Calculated properties

formula & space group & functional & remark & result \\
\hline
C₁₃H₁₀Cl₅NO & #2 & r2SCAN+rVV10 & - & effective mass of holes at 2° to the b-axis 8.8 m_0; hole effective mass mh* at 6° from [001] 46 m_0 \\
Fr3Co2Br8 & R-3m & r2SCAN+U+rVV10 & - & degree of transport spin polarisation 100 % \\
KHg₂Br₄ & #1 & r2SCAN+rVV10 & - & K 3p PDOS per atom integrated over occupied states 6.0; barycentre of the filled part of the K 3p band referenced to the valence band edge Ev -12.34 eV; Hg 5d PDOS per atom integrated over occupied states 9.9; barycentre of the filled part of the Hg 5d band referenced to the valence band edge Ev -5.71 eV; Br 4p PDOS per atom integrated over occupied states 5.6; barycentre of the filled part of the Br 4p band referenced to the valence band edge Ev -1.57 eV \\
diiodine hexaoxide & #2 & r2SCAN+rVV10 & - & elastic constant C44 24.1 GPa; elastic constant C55 14.9 GPa; elastic constant C66 19.6 GPa; elastic constant C14 0.5 GPa; elastic constant C15 -0.6 GPa; elastic constant C16 2.0 GPa \\
Hf₂CoAl₈ & #123 & r2SCAN & metallic, and in good metals electrons carry most of the heat & B/G ratio 1.47; longitudinal wave velocity 6.21 km/s; speed of sound (transverse waves) 3.71 km/s; mean sound speed 4.10 km/s; Debye temperature (ΘD) 484 K; minimum phonon thermal conductivity 1.2 W/(m K) \\
La₂NiRuO₆ & #148 & HSE06 & - & theoretical minimum vertical gap between the valence and conduction bands 2.07 eV \\
LaRh₃ & #194 & r2SCAN & - & La 5d PDOS per atom integrated over occupied states 2.1; lanthanum 5d band centre (filled states only, Fermi level at zero) -2.54 eV; La 4f PDOS per atom integrated over occupied states 0.2; lanthanum 4f band centre (filled states only, Fermi level at zero) -1.73 eV; Rh 4d PDOS per atom integrated over occupied states 8.2; rhodium 4d band centre (filled states only, Fermi level at zero) -2.43 eV \\
Ti₆NiTe₂ & #189 & r2SCAN & - & λ at the reflectance dip 520 nm; R at the reflectance dip 48 % \\